Calculated properties

At the HSE06-D3(BJ)//r2SCAN+rVV10 with a CCSD(T) cluster correction level, the reaction O-H* + O-SnI3* → (O)2SnI2* + HI (later ligand exchange; following O-H* + SnI4 → O-SnI3* + HI; the grafted Sn is bonded to one O of the surface) on OH-terminated amorphous SiO2 (4.1 OH nm⁻²) (lateral cell size 1.45 nm²) (remark: r2SCAN+rVV10 missed its lab check on barriers; one patch of a glass that a learned potential made) shows an activation barrier of 1.67 eV and a reverse barrier (from the adsorbed products) of 0.63 eV.